r²SCAN on HSE06 geometries gives Fe substituting for Ga next to Mg substituting for Ga in monoclinic gallium oxide (charge +1, spin 3/2, on the Ga site with 6 O at a mean 2.00 Å and the Ga site with 6 O at a mean 2.00 Å, about C1 symmetry, nucleus: O with 1 Fe at 1.91 Å and 3 Ga at 1.92 to 2.20 Å, 1.91 Å from the atom with the most spin) (remark: the ground state is unsure; in a test radical the isotropic part was over 25% off the all-electron value) an isotropic ¹⁷O hyperfine coupling a of -1.65 MHz and an axial ¹⁷O hyperfine coupling b (A∥ = a + 2b) of 3.46 MHz.